crystal; space group; case; functional; ionization energy [eV]
LaYO3 (lanthanum yttrium oxide); P3m1; (11-20)-oriented surface, 7.6 Å film; PBE0@PBE; 5.7